According to hybrid DFT (HSE06), Hf-site La complexed with antisite Si on the Hf sublattice in zircon-type hafnium(IV) silicate (minimum-energy configuration at every charge state) (remark: not checked against measurements) has a lowest principal value of the force dipole tensor at defect charge q = -1, Fermi level at the top of the valence band (positive when it dilates the crystal) of 0.0 eV, a median eigenvalue of P_ij for q = -1 and E_F = E_v (positive = lattice expansion) of 13.9 eV and a maximum eigenvalue of the elastic dipole tensor P_ij for q = -1 and E_F = E_VBM (positive = expansive) of 24.7 eV. At the DD-r2SCAN level, Hf-site Sc complexed with Hf-site Ta in o-hafnium(IV) oxide (space group Pca21) (minimum-energy configuration at every charge state) (remark: the supercell may bias an open shell's anisotropy; not checked against measurements) shows a lowest principal value of the force dipole tensor at defect charge q = -1, Fermi level at the top of the valence band (positive when it dilates the crystal) of -3.4 eV, a median eigenvalue of P_ij for q = -1 and E_F = E_v (positive = lattice expansion) of 0.8 eV and a maximum eigenvalue of the elastic dipole tensor P_ij for q = -1 and E_F = E_VBM (positive = expansive) of 2.6 eV. At the DFT (r2SCAN) level, Al-site Ca complexed with Al-site Zn in 2H-aluminium nitride (minimum-energy configuration at every charge state) (remark: not checked against measurements) shows a minimum principal component of the elastic dipole tensor for q = 0 (positive = expansive) of 14.8 eV, an intermediate eigenvalue of the elastic dipole tensor in charge state 0 (positive for lattice expansion) of 22.6 eV and a P_1 in the 0 charge state (elastic dipole principal values ordered P_1 ≥ P_2 ≥ P_3, positive for dilatation of the crystal) of 22.9 eV. At the DFT (r2SCAN) level, S on C's site next to interstitial C in 4H-SiC (space group P63mc) (in its lowest form at each charge) (remark: not checked against measurements) shows a lowest principal value of the force dipole tensor at defect charge q = +1, Fermi level at the top of the valence band (positive when it dilates the crystal) of 12.3 eV, a median eigenvalue of P_ij for q = +1 and E_F = E_v (positive = lattice expansion) of 25.1 eV and a maximum eigenvalue of the elastic dipole tensor P_ij for q = +1 and E_F = E_VBM (positive = expansive) of 53.6 eV. According to DFT (r2SCAN), Be on In's site next to a vacancy of P in zinc-blende InP (space group F-43m) (in its lowest form at each charge) has a lowest principal value of the force dipole tensor at defect charge q = +2, Fermi level at the top of the valence band (positive when it dilates the crystal) of 0.3 eV, a median eigenvalue of P_ij for q = +2 and E_F = E_v (positive = lattice expansion) of 0.3 eV and a maximum eigenvalue of the elastic dipole tensor P_ij for q = +2 and E_F = E_VBM (positive = expansive) of 4.2 eV. At the hybrid DFT (HSE06) level, C on B's site next to Mg on B's site in BN (space group F-43m) (in its lowest form at each charge) (remark: not checked against measurements) shows a lowest principal value of the force dipole tensor at defect charge q = -2, Fermi level at the top of the valence band (positive when it dilates the crystal) of 23.6 eV, a median eigenvalue of P_ij for q = -2 and E_F = E_v (positive = lattice expansion) of 31.8 eV and a maximum eigenvalue of the elastic dipole tensor P_ij for q = -2 and E_F = E_VBM (positive = expansive) of 49.9 eV. According to DFT (r2SCAN), O-site N complexed with Al-site Zr in α-aluminum(III) oxide (minimum-energy configuration at every charge state) (remark: the supercell may bias an open shell's anisotropy; not checked against measurements) has a lowest principal value of the force dipole tensor at defect charge q = -1, Fermi level at the top of the valence band (positive when it dilates the crystal) of 14.0 eV, a median eigenvalue of P_ij for q = -1 and E_F = E_v (positive = lattice expansion) of 27.7 eV and a maximum eigenvalue of the elastic dipole tensor P_ij for q = -1 and E_F = E_VBM (positive = expansive) of 31.7 eV. At the DFT (r2SCAN) level, Mg on Ga's site next to Mn on Ga's site in wurtzite GaN (space group P63mc) (in its lowest form at each charge) (remark: not checked against measurements) shows a lowest principal value of the force dipole tensor at defect charge q = +1, Fermi level at the top of the valence band (positive when it dilates the crystal) of -0.9 eV, a median eigenvalue of P_ij for q = +1 and E_F = E_v (positive = lattice expansion) of 3.6 eV and a maximum eigenvalue of the elastic dipole tensor P_ij for q = +1 and E_F = E_VBM (positive = expansive) of 3.6 eV. At the hybrid DFT (HSE06) level, substitutional In complexed with substitutional S in diamond cubic elemental silicon (minimum-energy configuration at every charge state) shows a lowest principal value of the force dipole tensor at defect charge q = +1, Fermi level at the top of the valence band (positive when it dilates the crystal) of 6.0 eV, a median eigenvalue of P_ij for q = +1 and E_F = E_v (positive = lattice expansion) of 6.6 eV and a maximum eigenvalue of the elastic dipole tensor P_ij for q = +1 and E_F = E_VBM (positive = expansive) of 6.6 eV. According to hybrid DFT (HSE06), O-site C complexed with Ga-site Hf in beta-gallium sesquioxide (space group C2/m) (minimum-energy configuration at every charge state) (remark: not checked against measurements) has a lowest principal value of the force dipole tensor at defect charge q = -1, Fermi level at the top of the valence band (positive when it dilates the crystal) of 17.4 eV, a median eigenvalue of P_ij for q = -1 and E_F = E_v (positive = lattice expansion) of 19.6 eV and a maximum eigenvalue of the elastic dipole tensor P_ij for q = -1 and E_F = E_VBM (positive = expansive) of 22.5 eV. At the DD-r2SCAN level, Y-site Zr complexed with an O interstitial in cubic yttrium sesquioxide (space group Ia-3) (minimum-energy configuration at every charge state) (remark: not checked against measurements) shows a lowest principal value of the force dipole tensor at defect charge q = +1, Fermi level at the top of the valence band (positive when it dilates the crystal) of -6.0 eV, a median eigenvalue of P_ij for q = +1 and E_F = E_v (positive = lattice expansion) of 1.3 eV and a maximum eigenvalue of the elastic dipole tensor P_ij for q = +1 and E_F = E_VBM (positive = expansive) of 5.7 eV. At the hybrid DFT (HSE06) level, Hf on Si's site next to Mg on Si's site in beta-Si3N4 (space group P63/m) (in its lowest form at each charge) (remark: the supercell may bias an open shell's anisotropy; not checked against measurements) shows a lowest principal value of the force dipole tensor at defect charge q = -1, Fermi level at the top of the valence band (positive when it dilates the crystal) of 17.4 eV, a median eigenvalue of P_ij for q = -1 and E_F = E_v (positive = lattice expansion) of 37.7 eV and a maximum eigenvalue of the elastic dipole tensor P_ij for q = -1 and E_F = E_VBM (positive = expansive) of 40.2 eV. According to RPBE, Zr-site Ag complexed with a Zr-site vacancy in cubic zirconium(III) nitride (minimum-energy geometry along the jump path) (remark: a rival form or path lies close; not checked against measurements) has a lowest principal value of the force dipole tensor (positive when it dilates the crystal) of -4.6 eV, a median of the three elastic dipole tensor eigenvalues (positive when the crystal tends to expand) of 1.1 eV and a largest principal value of the elastic dipole tensor (positive for lattice expansion) of 1.1 eV. According to HSEsol, O-site F complexed with Sn-site In in rutile tin(IV) oxide (space group P42/mnm) (minimum-energy configuration at every charge state) (remark: the supercell may bias an open shell's anisotropy; not checked against measurements) has a lowest principal value of the force dipole tensor at defect charge q = +1, Fermi level at the top of the valence band (positive when it dilates the crystal) of -1.9 eV, a median eigenvalue of P_ij for q = +1 and E_F = E_v (positive = lattice expansion) of 9.2 eV and a maximum eigenvalue of the elastic dipole tensor P_ij for q = +1 and E_F = E_VBM (positive = expansive) of 15.3 eV. At the DFT (r2SCAN) level, Ni in an interstitial position in zirconium(IV) silicate (ZrSiO4) (space group I41/amd) (minimum-energy geometry along the jump path) (remark: the supercell may bias an open shell's anisotropy; not checked against measurements) shows a lowest principal value of the force dipole tensor at defect charge q = +2, Fermi level at the top of the valence band (positive when it dilates the crystal) of 5.8 eV, a median eigenvalue of P_ij for q = +2 and E_F = E_v (positive = lattice expansion) of 7.7 eV and a maximum eigenvalue of the elastic dipole tensor P_ij for q = +2 and E_F = E_VBM (positive = expansive) of 16.0 eV. At the DFT (r2SCAN) level, Mg-site Al complexed with O-site N in rock-salt magnesium monoxide (minimum-energy configuration at every charge state) (remark: the supercell may bias an open shell's anisotropy; not checked against measurements) shows a lowest principal value of the force dipole tensor at defect charge q = +1, Fermi level at the top of the valence band (positive when it dilates the crystal) of -3.5 eV, a median eigenvalue of P_ij for q = +1 and E_F = E_v (positive = lattice expansion) of -0.9 eV and a maximum eigenvalue of the elastic dipole tensor P_ij for q = +1 and E_F = E_VBM (positive = expansive) of 2.7 eV.